Computed values

MoOI3 adsorbed on Si-terminated Mo5Si3(110) was studied in detailed balance with unit sticking on optB88-vdW//rev-vdW-DF2 (remark: the same calculation in rev-vdW-DF2 missed its lab check on binding energies), where its log10(k_d/s⁻¹) for desorption at 200 °C equals -21.3, its log10(k_d/s⁻¹) for desorption at 300 °C equals -14.2 and its log10(k_d/s⁻¹) for desorption at 400 °C equals -9.1.

Within detailed balance with unit sticking on rev-vdW-DF2, CH₃N(CH₃)CH₂CHNCH₃ adsorbed on the (10-11) facet of Ni₂Al₃ with Al as the terminating layer (remark: this method missed its lab check on binding energies) is found to have a log10(k_d/s⁻¹) for desorption at 200 °C of -11.8, a log10(k_d/s⁻¹) for desorption at 300 °C of -6.3 and a log10(k_d/s⁻¹) for desorption at 400 °C of -2.4.